Within HSE06, Sr2Au3Ag4 (space group #69) (-1.5% uniaxial strain along [001]) is found to have a calculated band gap of 0.00 eV.
YLuSi2O7 (space group #5) (on the lattice of YLuGe2O7) was studied in HSE06, where its calculated band gap equals 6.29 eV.
NaCdF3 (space group #161) (+2% uniaxial strain along [11-20]) was studied in DD-PBE0, where its calculated band gap equals 8.30 eV.
Within LDA, V2MoGe (space group #40) is found to have a calculated band gap of 0.00 eV.
CFN (space group #44) (at 1 GPa) was studied in rSCAN, where its calculated band gap equals 6.15 eV.
C7H6FN3O4S2 (space group #1) was studied in TASK, where its calculated band gap equals 4.16 eV.
BaAl2SnO6 (space group #123) was studied in rSCAN, where its calculated band gap equals 0.00 eV.
Within BEEF-vdW, Pb7SSe4Te2 (space group #166) (+1.6% uniaxial strain along [11-20]) is found to have a calculated band gap of 0.53 eV.